Computed values

BeCu3O4 (P3m1) / SevenNet-l3i5 (machine-learned potential) / softest optical mode frequency at q = 0 (negative if unstable) 29.07 1/cm